Computed values

| Formula | System | Method | Bader charge of the W atom in charge state -3 [e] | Bader charge of the W atom in charge state -4 [e] |
|---|---|---|---|---|
| monoclinic HfO₂ | W_{Hf} | r²SCAN | 1.30 | 1.01 |